Ba3In2P4 in C2/c, electrons
functional: r2SCAN + SOC
Seebeck coefficient at 900 K and a carrier concentration of 1e+18 cm⁻³: -737 μV K⁻¹
Seebeck coefficient at 900 K and a carrier concentration of 1e+19 cm⁻³: -539 μV K⁻¹
Seebeck coefficient at 900 K and a carrier concentration of 1e+20 cm⁻³: -342 μV K⁻¹
Seebeck coefficient at 900 K and a carrier concentration of 1e+21 cm⁻³: -152 μV K⁻¹

CaIn2 in P63/mmc, electrons
functional: HSE06 + SOC
Seebeck coefficient at 900 K and a carrier concentration of 1e+18 cm⁻³: -33 μV K⁻¹
Seebeck coefficient at 900 K and a carrier concentration of 1e+19 cm⁻³: -34 μV K⁻¹
Seebeck coefficient at 900 K and a carrier concentration of 1e+20 cm⁻³: -37 μV K⁻¹
Seebeck coefficient at 900 K and a carrier concentration of 1e+21 cm⁻³: -49 μV K⁻¹

CuNbS₃ in Pnma, p-type carriers
functional: r2SCAN + SOC
remark: The undoped crystal's own electrons and holes change the coefficient by 10 μV/K or more up to 10¹⁹ per cm³ at 600 K and up to 10²⁰ at 900 K, and the second set's often at heavier doping and lower temperature too. Those values hang on the gap, and on giving electrons and holes the same relaxation time. r2SCAN usually makes a gap too narrow. HSE06 gives these bands a gap of 1.01 eV
Seebeck coefficient at 900 K and a carrier concentration of 1e+18 cm⁻³: 64 μV K⁻¹
Seebeck coefficient at 900 K and a carrier concentration of 1e+19 cm⁻³: 129 μV K⁻¹
Seebeck coefficient at 900 K and a carrier concentration of 1e+20 cm⁻³: 307 μV K⁻¹
Seebeck coefficient at 900 K and a carrier concentration of 1e+21 cm⁻³: 165 μV K⁻¹

copper(I) sulfide in P4₃2₁2, conduction electrons
functional: r2SCAN + SOC
remark: The undoped crystal's own electrons and holes change the coefficient by 10 μV/K or more up to 10¹⁸ per cm³ at 900 K, and the second set's often at heavier doping and lower temperature too. Those values hang on the gap, and on giving electrons and holes the same relaxation time. r2SCAN usually makes a gap too narrow. HSE06 gives these bands a gap of 1.73 eV
Seebeck coefficient at 900 K and a carrier concentration of 1e+18 cm⁻³: -445 μV K⁻¹
Seebeck coefficient at 900 K and a carrier concentration of 1e+19 cm⁻³: -318 μV K⁻¹
Seebeck coefficient at 900 K and a carrier concentration of 1e+20 cm⁻³: -172 μV K⁻¹
Seebeck coefficient at 900 K and a carrier concentration of 1e+21 cm⁻³: -110 μV K⁻¹

strontium diselenite in P1̄, conduction electrons
functional: r2SCAN + SOC
Seebeck coefficient at 900 K and a carrier concentration of 1e+18 cm⁻³: -754 μV K⁻¹
Seebeck coefficient at 900 K and a carrier concentration of 1e+19 cm⁻³: -556 μV K⁻¹
Seebeck coefficient at 900 K and a carrier concentration of 1e+20 cm⁻³: -357 μV K⁻¹
Seebeck coefficient at 900 K and a carrier concentration of 1e+21 cm⁻³: -158 μV K⁻¹

AgCuAl₂S₄ in I4̄2m, p-type carriers
functional: r2SCAN + SOC
Seebeck coefficient at 900 K and a carrier concentration of 1e+18 cm⁻³: 791 μV K⁻¹
Seebeck coefficient at 900 K and a carrier concentration of 1e+19 cm⁻³: 593 μV K⁻¹
Seebeck coefficient at 900 K and a carrier concentration of 1e+20 cm⁻³: 396 μV K⁻¹
Seebeck coefficient at 900 K and a carrier concentration of 1e+21 cm⁻³: 208 μV K⁻¹

gallium(II) sulfide in R3̄m, conduction electrons
functional: HSE06 + SOC
Seebeck coefficient at 900 K and a carrier concentration of 1e+18 cm⁻³: -684 μV K⁻¹
Seebeck coefficient at 900 K and a carrier concentration of 1e+19 cm⁻³: -486 μV K⁻¹
Seebeck coefficient at 900 K and a carrier concentration of 1e+20 cm⁻³: -291 μV K⁻¹
Seebeck coefficient at 900 K and a carrier concentration of 1e+21 cm⁻³: -125 μV K⁻¹

BaAuSeF in Cmme, p-type carriers
functional: r2SCAN + SOC
Seebeck coefficient at 900 K and a carrier concentration of 1e+18 cm⁻³: 587 μV K⁻¹
Seebeck coefficient at 900 K and a carrier concentration of 1e+19 cm⁻³: 389 μV K⁻¹
Seebeck coefficient at 900 K and a carrier concentration of 1e+20 cm⁻³: 200 μV K⁻¹
Seebeck coefficient at 900 K and a carrier concentration of 1e+21 cm⁻³: 96 μV K⁻¹

Ag₂HgGeTeS₃ in Cm, conduction electrons
functional: HSE06 + SOC
Seebeck coefficient at 900 K and a carrier concentration of 1e+18 cm⁻³: -372 μV K⁻¹
Seebeck coefficient at 900 K and a carrier concentration of 1e+19 cm⁻³: -214 μV K⁻¹
Seebeck coefficient at 900 K and a carrier concentration of 1e+20 cm⁻³: -90 μV K⁻¹

ZnC₄O₄·2H₂O in C2/c, conduction electrons
functional: r2SCAN + SOC
remark: The electrons are so heavy that they may hop rather than move in bands, which the calculation assumes
Seebeck coefficient at 900 K and a carrier concentration of 1e+18 cm⁻³: -849 μV K⁻¹
Seebeck coefficient at 900 K and a carrier concentration of 1e+19 cm⁻³: -651 μV K⁻¹
Seebeck coefficient at 900 K and a carrier concentration of 1e+20 cm⁻³: -452 μV K⁻¹
Seebeck coefficient at 900 K and a carrier concentration of 1e+21 cm⁻³: -252 μV K⁻¹

V₂WO₈ in Cm, conduction electrons
functional: r2SCAN + SOC
Seebeck coefficient at 900 K and a carrier concentration of 1e+18 cm⁻³: -731 μV K⁻¹
Seebeck coefficient at 900 K and a carrier concentration of 1e+19 cm⁻³: -534 μV K⁻¹
Seebeck coefficient at 900 K and a carrier concentration of 1e+20 cm⁻³: -336 μV K⁻¹
Seebeck coefficient at 900 K and a carrier concentration of 1e+21 cm⁻³: -139 μV K⁻¹

Ca₂Ga₂SiO₆(OH)₂ in I4̄2m, p-type carriers
functional: r2SCAN + SOC
remark: The holes are so heavy that they may hop rather than move in bands, which the calculation assumes
Seebeck coefficient at 900 K and a carrier concentration of 1e+18 cm⁻³: 854 μV K⁻¹
Seebeck coefficient at 900 K and a carrier concentration of 1e+19 cm⁻³: 655 μV K⁻¹
Seebeck coefficient at 900 K and a carrier concentration of 1e+20 cm⁻³: 457 μV K⁻¹
Seebeck coefficient at 900 K and a carrier concentration of 1e+21 cm⁻³: 257 μV K⁻¹

Y₃In₃HfSe₈ in R3̄m, p-type carriers
functional: r2SCAN + SOC
remark: The undoped crystal's own electrons and holes change the coefficient by 10 μV/K or more up to 10¹⁸ per cm³ at 600 K and up to 10¹⁹ at 900 K, and the second set's often at heavier doping and lower temperature too. Those values hang on the gap, and on giving electrons and holes the same relaxation time. r2SCAN usually makes a gap too narrow. HSE06 gives these bands a gap of 0.60 eV
Seebeck coefficient at 900 K and a carrier concentration of 1e+18 cm⁻³: 125 μV K⁻¹
Seebeck coefficient at 900 K and a carrier concentration of 1e+19 cm⁻³: 200 μV K⁻¹
Seebeck coefficient at 900 K and a carrier concentration of 1e+20 cm⁻³: 117 μV K⁻¹

GaV₃O₉ in C2/c, p-type carriers
functional: r2SCAN + SOC
remark: The holes are so heavy that they may hop rather than move in bands, which the calculation assumes
Seebeck coefficient at 900 K and a carrier concentration of 1e+18 cm⁻³: 818 μV K⁻¹
Seebeck coefficient at 900 K and a carrier concentration of 1e+19 cm⁻³: 620 μV K⁻¹
Seebeck coefficient at 900 K and a carrier concentration of 1e+20 cm⁻³: 421 μV K⁻¹
Seebeck coefficient at 900 K and a carrier concentration of 1e+21 cm⁻³: 222 μV K⁻¹

MgCd₂Te₃ in Cc, p-type carriers
functional: HSE06 + SOC
Seebeck coefficient at 900 K and a carrier concentration of 1e+18 cm⁻³: 642 μV K⁻¹
Seebeck coefficient at 900 K and a carrier concentration of 1e+19 cm⁻³: 444 μV K⁻¹
Seebeck coefficient at 900 K and a carrier concentration of 1e+20 cm⁻³: 252 μV K⁻¹
Seebeck coefficient at 900 K and a carrier concentration of 1e+21 cm⁻³: 91 μV K⁻¹

PbBAsO₅ in P3₁, conduction electrons
functional: r2SCAN + SOC
Seebeck coefficient at 900 K and a carrier concentration of 1e+18 cm⁻³: -709 μV K⁻¹
Seebeck coefficient at 900 K and a carrier concentration of 1e+19 cm⁻³: -511 μV K⁻¹
Seebeck coefficient at 900 K and a carrier concentration of 1e+20 cm⁻³: -314 μV K⁻¹
Seebeck coefficient at 900 K and a carrier concentration of 1e+21 cm⁻³: -126 μV K⁻¹